rev-vdW-DF2 gives cyclo[CCHCH(O)CH$_{2}$CH$_{2}$CH](ads) + O(ads) → cyclo[CCCH$_{2}$CH$_{2}$CH(O)CH](ads) + OH(ads) on Ru(0001) (remark: not checked against measurements) a reaction energy at infinite separation of the adsorbed species of 0.53 eV. rev-vdW-DF2//r2SCAN+rVV10 gives ZrCp(NMe2)3 adsorbed on bare AlN(10-10) (coverage 0.59 per nm², reacted: split into ZrC9H17N2 (on Al and N) and C2H6N (on Al), 1 Zr-N bond opened) (remark: not checked against measurements; other products may be lower) a reactive adsorption energy E$_{ads}$ vs. gas-phase adsorbate (more negative = stronger binding) of -4.73 eV. r²SCAN predicts that MoSi$_{2}$ (I4/mmm) (C11b structure, uniaxial tension along [001], all other stress components relaxed) has a lateral strain in the [100] direction at 1% elongation of -0.2 %, a lateral strain in the [100] direction at 2.5% elongation of -0.4 %, a lateral strain in the [100] direction at 5% elongation of -0.8 % and a lateral strain in the [100] direction at 7.5% elongation of -1.2 %. r2SCAN+rVV10 gives Ti on W's site in 2H-WS2 (P63/mmc) (remark: the spin is unsure) a number of unpaired electrons (q = 0) of 0.0, a number of unpaired electrons (q = -1) of 1, a number of unpaired electrons (q = -2) of 0.0 and an on-site magnetic moment of Ti in the -1 charge state, integrated over the PAW sphere of 0.13 μB. r2SCAN+rVV10 predicts that the reaction GeH3* + H* → GeH2* + H2(g) (elimination from an adsorbed fragment; the group's H leaves with the other site's H) at two bonded surface atoms (Ge-GeH3 and Ge-H) on otherwise H-passivated Si(110) surface (periodic surface cell, 1.25 nm²) (remark: the path's product lies well above the lowest) has a zero-point energy correction to the reaction energy to the separated products of -0.15 eV. CCSD(T)//ωB97X-D3(BJ) predicts that the gas-phase dissociative ionization e⁻ + FeCl(CO)2 → FeCl(CO)⁺ + CO + 2 e⁻ (remark: not checked against measurements; a ground state's spin is unsure) has a 0 K thermochemical limit for the reaction of 8.82 eV. CCSD(T)//ωB97X-D3(BJ) predicts that the gas-phase dissociation CHF=CF → CHF + CF (parent molecule: 1,2-difluorovinyl radical) (remark: not checked against measurements) has a bond dissociation energy (BDE) at 0 K of 4.35 eV. r2SCAN+rVV10 predicts that a W atom (in C10H24N3W; bonded to 3 N, and to N of the surface) of the adsorbed product of the step N-H* + W(NtBu)2(NMe2)2 → N-W(NtBu)2(NMe2)* + HNMe2 on β-Si$_{3}$N$_{4}$ (0001) facet functionalized with NH$_{2}$ at 6.0/nm² and NH at 6.0/nm² (surface coverage 0.67 nm⁻²) (remark: the product may have lower forms) has a length of the shortest tungsten–nitrogen bond of 1.75 angstrom, a longest W-N bond distance of 1.96 angstrom, a distance from adsorbate W to the bonded surface N atom of 1.97 angstrom and a height above the topmost non-hydrogen atom of the adsorbate-free surface of 2.0 angstrom. PBEsol ΔSCF on r2SCAN+rVV10 geometries gives a Ta atom (in Cl4Ta; bonded to 4 Cl, and to 3 O of the surface) of the adsorbed product of the step O-H* + TaCl5 → O-TaCl4* + HCl on hydroxylated α-Al2O3(0001), with 15.3 bridging OH per nm² (coverage 0.73 per nm²) (remark: not checked against measurements; the product may have lower forms; less sure for a transition metal in a compound) a Ta 4f7/2 XPS peak shift in binding energy, referenced to Ta with 5 bonded Cl neighbours in TaCl$_{5}$ vapour of -2.97 eV. PBE0-D3(BJ) gives gaseous ZrCl2 (remark: a ground state's spin is unsure) a μ of 1.77 D, a HOMO level of -5.70 eV, a calculated E$_{LUMO}$ − E$_{HOMO}$ of 2.91 eV, a zero-point correction of 4.9 kJ/mol, a S⦵(298 K) of 310 J/(mol K) and a wavenumber of the strongest IR-active mode in the harmonic approximation of 402 1/cm. PBEsol (partly with r2SCAN force constants) + T-matrix and Boltzmann transport predicts that the point defect Al$_{Hf}$ in baddeleyite-type HfO$_{2}$ (q = +1, without phonon-carrier scattering, orientational average) (remark: the same calculation in r2SCAN missed its lab check on dopants that give free carriers; the defect's scattering is probably a little low; the host's anharmonic force constants fit less well than usual; rough, as a distortion around the defect is nearly unstable) has a lattice thermal conductivity at room temperature for a defect concentration of 1 × 10¹⁷ cm⁻³ of 13.1 W/mK, a k$_{L}$ (300 K, defect conc. 1e18 cm⁻³) of 13.1 W/mK, a phonon contribution to the thermal conductivity at room temperature with 1 × 10¹⁹ defects per cm³ of 12.4 W/mK, a phononic thermal conductivity at room temperature with 1 × 10²⁰ defects per cubic centimeter of 9.15 W/mK and a lattice thermal conductivity (LTC) with 1 × 10^21 defects/cm^3 at room temperature of 4.23 W/mK. HSE06 on r2SCAN+rVV10 geometries predicts that the 180° (010) wall between ferroelectric domains of Pca21 orthorhombic Hf$_{0.5}$Zr$_{0.5}$O$_{2}$ (with the tetragonal pattern reversed and the polar layers in register, which is locally Pbca, cations ordered in planes that alternate along c, at +2% biaxial strain across the polar axis) (remark: not checked against measurements) has a wall energy of 47.2 mJ/m² and a domain-wall propagation barrier for one step of the whole wall, O crossing the cation plane of 277.5 mJ/m². rev-vdW-DF2 predicts that AlCl₂I on Al/Sc-terminated Al₃Sc(111) (remark: some starts fell apart, so it may be short-lived) has a ΔZPVE on adsorption of 0 eV, an adsorbate net charge from Bader charge analysis of -0.99 e, a work-function difference between the surface with and without the adsorbate, one adsorbate per 1.16 nm² of 0.54 eV and an ω$_{max}$ of the adsorbate (harmonic) of 488 1/cm. HSE06 on r2SCAN geometries predicts that an O atom (neighbours Ga at 1.90 Å (which has 4 O), In at 2.08 Å (5 O), In at 2.09 Å (4 O); 3.0 Å from the defect) at an O vacancy (charge +1; the missing O was bonded to 1 In and 2 Ga; nearest metals In at 1.7 Å, Ga at 1.8 Å, Ga at 2.3 Å, Ga at 3.2 Å and Ga at 3.6 Å) in amorphous InGaZnO4 of low density (4.75 g/cm³) (remark: a learned potential made the glass; this form is never the stable one in HSE06) has a l = 0 component of the spin population in the atom's PAW augmentation sphere of 0.011 electrons and a spin-up minus spin-down p occupancy of the atom's PAW sphere of 0.047 electrons. PBE0-D3(BJ)/SMD//B3LYP-D4 gives the aqueous cleavage of the Ge-Ge bond of GeH(GeH3)(SiH3)-GeH3 (a cluster model of SiGe) by F⁻ (3 further explicit waters, etchant at 1 mol/L, direct path with no adduct) (remark: this method missed its lab check; the change with temperature is unreliable; ωB97M-V's barriers for Ge and SiGe are far above those from measured etch rates) a per-bond log10 TST rate (rate in s⁻¹) for 1 M etchant at T = 80 °C of -13.7. ωB97M-V//ωB97X-D3(BJ) predicts that gaseous W(NH2)2⁺ (cation of: diamidotungsten) has a 2S+1 (ground state) of 4. r²SCAN gives oxygen vacancy (V_O) in amorphous indium gallium zinc oxide with In:Ga:Zn = 1:2:1 (171-atom supercell, sample 1, E$_{F}$ at the CBM, referenced to ½O$_{2}$) (remark: a learned potential made the glass; not checked against measurements) a sum of the lowest formation energy and the long-range migration barrier, charge +2 of 3.82 eV. ωB97M-V//ωB97X-D3(BJ) gives the gas-phase dissociative ionization e⁻ + OEt → HCHO⁺ + CH3 + 2 e⁻ (parent molecule: ethoxyl radical) (remark: not checked against measurements; a structure keeps a stray imaginary mode) a 0 K thermochemical limit for the reaction of 11.35 eV. LC-ωPBE-D3(BJ)/SMD//B3LYP-D4 gives the breaking of the Si–N bond by an aqueous F⁻ ion in a Si(OSiH$_{3}$)(NH$_{2}$)$_{2}$-NHSiH$_{3}$ cluster representing silicon oxynitride (with 3 extra explicit water molecules and 1 M etchant, via an associative route) (remark: this method missed its lab check; ωB97M-V's Si-N barriers are far below those from measured etch rates) a ΔG‡(25 °C, largest rise from reactants or any earlier minimum) of 85.3 kJ/mol and a per-bond log10 TST rate (rate in s⁻¹) for 1 M etchant at T = 25 °C of -2.2. B2GP-PLYP-D3(BJ)//ωB97X-D3(BJ) predicts that the gas-phase dissociative electron attachment e⁻ + GeCl2(OiPr) → GeCl(OiPr) + Cl⁻ (remark: not checked against measurements) has a 0 K thermochemical limit for the reaction of -1.69 eV. LDA predicts that polar orthorhombic (Pca21) ZrO2 with Y on 6.25% of the cation sites and compensating vacancies on 1.56% of the O sites, with the dopants filling adjacent cation planes in turn, normal to the polar phase's b axis (stress-free, Zr30Y2O63 cell, lowest unconstrained path found for polarization reversal in 32 formula units) (remark: not checked against measurements) has a polarization reversal barrier of 13.8 meV per formula unit. DD-PBE0 on HSE06 geometries predicts that the point defect Cu$_{Si}$ in 4H-SiC (4H polytype, charge -1, spin 1, on the hexagonal site of Si, about C3v symmetry, nucleus: Si with 4 C at 1.82 to 1.90 Å, 3.04 Å from the atom with the most spin, mean of 3 alike) (remark: not fully relaxed) has a Voronoi spin population of the atom of 0.008 electrons. PBE0-D3(BJ) predicts that gaseous AuMe(N2) has a d(Au-C), centre to ligand of 2.008 angstrom, a d(Au-N), centre to ligand of 2.036 angstrom, an IAO atomic charge at the Au center of 0.34 e and a Bader charge of the central Au atom of 0.19 e. rev-vdW-DF2 gives the surface reaction CH$_{2}$NH* → CH$_{2}$N* + H* on the Si-terminated PtSi(011) surface (axes b < a < c) a stretched N-H bond length in the TS geometry (bond breaking) of 1.49 angstrom, an imaginary frequency of the transition state (magnitude, rigid slab) of 1384 1/cm, a net QTAIM charge on the adsorbate in the transition state of -0.59 e and a ZPE correction to the forward barrier of -0.19 eV. r²SCAN gives La$_{2}$CCl (R$\bar{3}$m) (cell and coordinates from the r²SCAN meta-GGA) a ballistic conductance per unit area across the (0001) plane of 0.186 ×10¹⁵ S/m², a ballistic conductance per unit area across the (10$\bar{1}$0) plane of 0.417 ×10¹⁵ S/m², a ballistic conductance per unit area across the (11$\bar{2}$0) plane of 0.424 ×10¹⁵ S/m² and a ballistic conductance per unit area across the (10$\bar{1}$1) plane of 0.413 ×10¹⁵ S/m². r2SCAN+rVV10 predicts that a lone Cu adatom on the Sn-alloyed Mo(110) surface, with Sn in 25% of top-layer sites (remark: the added element's arrangement is assumed) has a shortest interatomic distance to Mo at the equilibrium adsorption site (lowest in energy) of 2.54 angstrom, a vertical distance above the outermost atom of the clean surface, at the minimum-energy site of 1.28 angstrom, a Bader charge at the lowest-energy site of -0.24 e and an unsigned Hirshfeld spin moment of the adatom in its ground-state adsorption site of 0.00 μB. r2SCAN ΔSCF on r2SCAN+rVV10 geometries predicts that a C atom (in C3H9Si; bonded to 3 H and Si; one of 2 alike) of the adsorbed product of the step SiMe3(NMe2) → SiMe3* + NMe2* on bare hexagonal La2O3(0001) (coverage 0.83 per nm²) (remark: its lab check passed, but had no case like this; the product may have lower forms; a little less sure, as it converged slowly) has an E$_{B}$(C 1s) (adsorbate-free surface E$_{vac}$ = 0, calibrated to one experimental line) of 288.91 eV. CCSD(T)//ωB97X-D3(BJ) predicts that gaseous Ni(CO)2(OH2) (name: aquadicarbonylnickel) (remark: not checked against measurements; spin-contaminated) has an adiabatic electron affinity (optimised anion fragmented but still loosely held together) of 0.13 eV and an anion VDE (anion is a weakly bound complex of fragments) of 0.88 eV. HSE06 on r2SCAN geometries gives an O atom (bonded to 1 In and 2 Ga; 2.69 Å from the defect) at interstitial H (charge -1; as a hydroxyl; nearest metals Ga at 2.4 Å, In at 2.5 Å, Ga at 2.6 Å, In at 2.6 Å and In at 2.7 Å) in amorphous In-Ga mixed oxide with a molar In-to-Ga ratio of 2:1 (remark: such values missed their lab check; a learned potential made the glass; metals trap two of the electrons, and in HSE06 such forms are almost never as stable as charge +1) a ¹⁷O quadrupolar coupling constant C_Q of 4.92 MHz. scalar-relativistic PBE0 gives an isolated Ta⁰–W⁰ atom pair (energies in the center-of-mass system, classical scattering by the repulsive branch of the lowest state identified) (remark: not checked against measurements) a diffusion cross-section Q⁽¹⁾ at E = 100 eV of 4.91 Å², a diffusion cross-section Q⁽¹⁾ at E = 300 eV of 3.40 Å², a diffusion cross-section Q⁽¹⁾ at E = 1000 eV of 2.10 Å² and a diffusion cross-section Q⁽¹⁾ at E = 3000 eV of 1.25 Å². PBE0-D3(BJ)//ωB97X-D3(BJ) gives the fragmentation of AlF into aluminum and fluorine atoms in the vapor phase (remark: not checked against measurements) a bond dissociation energy (BDE) at 0 K of 6.70 eV. scalar-relativistic r2SCAN predicts that an isolated pair of neutral S and Rb atoms (lowest electronic state found, classical scattering by the repulsive part of the potential, S striking Rb at rest, by laboratory energy) (remark: not checked against measurements) has a nuclear contribution to the stopping cross section at 138 eV of 221 eV Å², a nuclear contribution to the stopping cross section at 413 eV of 389 eV Å², a nuclear contribution to the stopping cross section at 1375 eV of 614 eV Å² and a nuclear contribution to the stopping cross section at 4125 eV of 873 eV Å².